DFT results

Formula	Space group	Theory	Remark	Formation energy per atom [eV per atom]
trigonal MoTaCN	P3m1	r2SCAN+rVV10	doubtful: it includes the strain energy of another functional's geometry	-0.6